DFT results

When HRhTa3 in Ama2 is calculated with r²SCAN+rVV10, the average volume per atom is 14 Å³ per atom. When BaLaIn2 in Cmmm is calculated with linear response in PBEsol, the λ_e-ph is 0.59. We ran r²SCAN, of the electrons alone, at long wavelengths on B3Na2O6Rb in C2/c and found that its refractive index n is 1.524 and its optical anisotropy Δn is 0.106. We ran r²SCAN+rVV10 on rubidium tribromoplumbate in P4/mbm and found that its average electron effective mass is 0.25 mₑ. We ran optB86b-vdW on Ge2S2Sb2Se3 in P-3m1 and found that its ΔE_f is -0.3 eV atom⁻¹. We ran DFT-r2SCAN on PtAl5 in I4/mcm and found that its electrical resistivity due to phonon scattering at 300 K in the direction of highest conductivity, calculated with r²SCAN is 9.52 μΩ-cm, its resistivity anisotropy ρ_max/ρ_min (r2SCAN) is 3.81, its resistivity due to phonon scattering at 77 K, calculated with Ziman's formula is 2.20 μΩ-cm, its r2SCAN phonon-limited TCR at 300 K is 0.39 % per K, its Drude relaxation time at 300 K (r2SCAN) is 15.9 fs and its ħω_p (r²SCAN) is 4.05 eV. When defect chalcopyrite zinc gallium telluride in I-4 (temperature: 300, bands: hse06, carriers: holes, doping: 19) is calculated with AMSET (r²SCAN's bands fitted to HSE06's, with spin-orbit coupling), the relative contribution of polar optical phonons to hole scattering in the pure crystal at 300 K is 81 %, the polar optical phonon scattering rate of holes in the pure crystal at 300 K is 36.4 per ps and the Seebeck coefficient calculated with AMSET at 300 K and a hole concentration of 10¹⁹ cm⁻³ is 282 uV/K. We ran r²SCAN, for the best-conducting or the mean polarisation on CaPb in P4/mmm and found that its lowest plasmon energy for the electric field along the most conductive direction or averaged over directions is 11.39 eV. We ran DFT (LDA) on CaK2O4Si in I-4 and found that its magnetic moment is 0.0 μ_B/atom. When AsRbSe2 in P-1 is calculated with r²SCAN+rVV10, the ρ is 4.05 g/cm^3, the energy relative to competing phases is 27 meV atom⁻¹ and the cohesive energy is 3.01 eV atom⁻¹. When Br5Ga2HSr in P212121 is calculated with DFT-r2SCAN, the average volume per atom is 31 Å³ per atom. We ran r²SCAN+rVV10 on H4Li2Pt in P4/mmm and found that its ρ is 5.53 g/cm^3, its energy relative to competing phases is -16 meV atom⁻¹, its cohesive energy is 3.15 eV atom⁻¹ and its Fermi-level density of states is 0.05 per eV per atom.